DFT results

According to DD-RSH-CAM, cadmium-site beryllium (Be_{Cd}) in wurtzite CdS has a nearest-neighbor Be-S distance (charge state +2) of 2.07 Å and an off-centre displacement of the Be atom at charge +2 of 0.31 Å.